DFT results

Compound  System  Method  Remark  Average angle between the molecular tails and the surface normal [°]
Ta(110) (clean surface)  ordered monolayer of C6H6O (R-OH → RO* + ½ H2, R = phenyl), 3.72 molecules/nm², 2 per cell  rev-vdW-DF2  this kind of calculation missed its lab check; such tilts were far too large; a ring has leant over, and binds through its carbons  46
bare rutile GeO2(110)  ordered monolayer of the thiol C6H6S (R-SH → RS* + H*, R = phenyl, H* on a surface anion), 3.74 molecules per nm², 2 per cell  rev-vdW-DF2  this kind of calculation missed its lab check; sensitive to the slab's thickness; such tilts were far too large  36.5
bare RuAl(110)  ordered monolayer of the amine C8H19N (R-NH2 → RNH2*, R = octyl), 3.19 molecules per nm², 2 per cell  rev-vdW-DF2  this kind of calculation missed its lab check; r2SCAN+rVV10's magnetism here may be an artefact; such tilts were far too large  57.5
Re(0001) (clean surface)  ordered monolayer of the carboxylic acid C5H10O2 (R-COOH → RCOO* + ½ H2, R = butyl), 4.36 molecules/nm², 2 per cell  rev-vdW-DF2  this kind of calculation missed its lab check; such tilts were far too large  55
uncoated TiC(100) substrate  ordered monolayer of the carboxylic acid C9H18O2 (R-COOH → RCOO* + ½ H2, R = octyl), 4.29 molecules/nm², 2 per cell  rev-vdW-DF2  this kind of calculation missed its lab check; such tilts were far too large  38
clean β-Ga₂O₃(010) slab  ordered monolayer of the sulfonic acid C18H38O3S (R-SO3H → RSO3* + H*, R = octadecyl, H* on a surface anion), 2.91 molecules/nm², 2 per cell  rev-vdW-DF2  this kind of calculation missed its lab check; such tilts were far too large  57.5
Ru(0001) (clean surface)  ordered monolayer of the alkyne C12H5F17 (R-C≡CH → RCC* + ½ H2, R = 1H,1H,2H,2H-perfluorodecyl), 3.17 molecules/nm², 2 per cell  rev-vdW-DF2  this kind of calculation missed its lab check; such tilts were far too large  33.5
bare tetragonal SrTiO3(001), TiO2-ended  ordered monolayer of the phosphonic acid C4H11O3P (R-PO(OH)2 → RPO3H* + H*, R = butyl, H* on a surface anion), 4.95 molecules/nm², 3 per cell  rev-vdW-DF2  this kind of calculation missed its lab check; such tilts were far too large; a proton has passed between the heads, so the equation gives their average form  29
uncovered (110) surface of TiO₂ with the rutile structure  ordered monolayer of the carboxylic acid C13H26O2 (R-COOH → RCOO* + H*, R = dodecyl, H* on a surface anion), 5.23 molecules/nm², 2 per cell  rev-vdW-DF2  this kind of calculation missed its lab check; sensitive to the slab's thickness; such tilts were far too large; not every molecule is bonded to the surface; protons moved, so the layer isn't quite the equation's product  26
uncovered (110) surface of SnO₂ with the rutile structure  ordered monolayer of the sulfonic acid C6H6O3S (R-SO3H → RSO3* + H*, R = phenyl, H* on a surface anion), 3.11 molecules/nm², 2 per cell  rev-vdW-DF2  this kind of calculation missed its lab check; sensitive to the slab's thickness; such tilts were far too large  47
uncoated RuO₂(110) substrate  ordered monolayer of the thiol C12H26S (R-SH → RS* + H*, R = dodecyl, H* on a surface anion), 5.1 molecules/nm², 2 per cell  rev-vdW-DF2  this kind of calculation missed its lab check; r2SCAN+rVV10's magnetism here may be an artefact; such tilts were far too large; a packing that reacted further is lower, so the layer may not last; without spin, though the layer may be magnetic  10.5
H-passivated diamond(111) surface, with every outermost C atom capped by one H  ordered monolayer of the alkyne C6H10 (C-H* + R-C≡CH → C-CH=CHR*, R = butyl), 5.21 molecules/nm², 2 per cell  rev-vdW-DF2  this kind of calculation missed its lab check; such tilts were far too large  27.5
Ir(111) (clean surface)  ordered monolayer of the thiol C6H6S (R-SH → RS* + ½ H2, R = phenyl), 3.93 molecules/nm², 2 per cell  rev-vdW-DF2  this kind of calculation missed its lab check; such tilts were far too large  37
unpassivated (10-10) face of wurtzite ZnO  ordered monolayer of the phosphonic acid C12H11O3P (R-PO(OH)2 → RPO3H* + H*, R = biphenyl-4-yl, H* on a surface anion), 3.98 molecules/nm², 2 per cell  rev-vdW-DF2  this kind of calculation missed its lab check; such tilts were far too large; protons moved, so the layer isn't quite the equation's product  21
Pd(111) (clean surface)  ordered monolayer of the carboxylic acid C7H6O2 (R-COOH → RCOO* + ½ H2, R = phenyl), 5.09 molecules/nm², 2 per cell  rev-vdW-DF2  this kind of calculation missed its lab check; r2SCAN+rVV10's magnetism here may be an artefact; such tilts were far too large; without spin, though the layer may be magnetic  4
bare CoSi2(111), ending in a Si-Co-Si trilayer  ordered monolayer of the phosphonic acid C4H11O3P (R-PO(OH)2 → RPO3H* + ½ H2, R = butyl), 3.28 molecules/nm², 2 per cell  rev-vdW-DF2  this kind of calculation missed its lab check; such tilts were far too large; a proton has passed between the heads, so the equation gives their average form; includes a rearrangement of the surface  52.5
Rh(111) (clean surface)  ordered monolayer of the amine C10H6F17N (R-NH2 → RNH2*, R = 1H,1H,2H,2H-perfluorodecyl), 3.22 molecules/nm², 2 per cell  rev-vdW-DF2  this kind of calculation missed its lab check; such tilts were far too large  40.5
Ni(111) (clean surface)  ordered monolayer of the carboxylic acid C5H10O2 (R-COOH → RCOO* + ½ H2, R = butyl), 5.5 molecules/nm², 2 per cell  rev-vdW-DF2  this kind of calculation missed its lab check; such tilts were far too large  28.5
uncoated AlN(10-10) substrate  ordered monolayer of the carboxylic acid C12H24O2 (R-COOH → RCOO* + H*, R = undecyl, H* on a surface anion), 2.59 molecules/nm², 2 per cell  rev-vdW-DF2  this kind of calculation missed its lab check; such tilts were far too large  62.5
uncoated TiN(100) substrate  ordered monolayer of the thiol C6HF5S (R-SH → RS* + ½ H2, R = pentafluorophenyl), 3.74 molecules/nm², 2 per cell  rev-vdW-DF2  this kind of calculation missed its lab check; such tilts were far too large  40
uncoated MgO(100) substrate  ordered monolayer of the phosphonic acid C8H19O3P (R-PO(OH)2 → RPO3H* + H*, R = octyl, H* on a surface anion), 4.55 molecules/nm², 2 per cell  rev-vdW-DF2  this kind of calculation missed its lab check; such tilts were far too large; protons moved, so the layer isn't quite the equation's product; the molecules pull a cation off the surface, and may etch it  38
Al(111) (clean surface)  ordered monolayer of the carboxylic acid C13H10O2 (R-COOH → RCOO* + ½ H2, R = biphenyl-4-yl), 4.15 molecules/nm², 2 per cell  rev-vdW-DF2  this kind of calculation missed its lab check; such tilts were far too large  8.5
Ti(0001) (clean surface)  ordered monolayer of the amine C18H39N (R-NH2 → RNH2*, R = octadecyl), 5.39 molecules/nm², 2 per cell  rev-vdW-DF2  this kind of calculation missed its lab check; r2SCAN+rVV10's magnetism here may be an artefact; such tilts were far too large; without spin, though the layer may be magnetic  18.5